{"compound": "B₂Co₂Y", "space_group": "Fddd", "method": "GGA-PBEsol", "remark": "without LO-TO splitting", "top zone-centre optical mode [cm^-1]": 778}